Crystal	Case	Theory	Remark	Arrhenius activation energy of molecular desorption at 250 °C [eV]	log₁₀ of the Arrhenius prefactor for desorption of the intact molecule, in s⁻¹, at 250 °C	log10 of the molecular desorption rate constant in s⁻¹ at 150 °C	log10 of the molecular desorption rate constant in s⁻¹ at 250 °C	log10 of the molecular desorption rate constant in s⁻¹ at 350 °C
amorphous SiO2 with 4.1×10¹⁴ OH/cm²	bis(cyclopentadienyl)cobalt adsorbed on a full inhibitor layer of bis(dimethylamino)dimethylsilane (bound by SiMe2(NMe2)2 + H* → SiC4H12N* + C2H7N; 2.1 per nm²), less one molecule per cell,, 1.45 nm² surface unit cell	transition-state theory on r²SCAN+rVV10	not checked against measurements; one patch of a glass that a learned potential made; the reference layer relaxed to a lower form; the slab has a lower form; with estimated vibrations	0.55	16.2	9.5	10.8	11.7